Computed values

compound; case; method; remark; binding energy (positive if bound) relative to interstitial H 2.8 Å into the amorphous SiO2 (Fermi level at mid-gap of orthorhombic Hf0.5Zr0.5O2) [eV]
H-decorated V_O near the interface between the (100) face of orthorhombic Hf0.5Zr0.5O2 and amorphous SiO2; 0.3 Å into the orthorhombic Hf0.5Zr0.5O2 from interface 2; r2SCAN; "one site in one model; the defect moves or rebonds away from this site; the passivant doesn't stay bonded at the defect; includes a wider rearrangement of the stack; its depth differs with its charge; not checked against measurements"; 0.17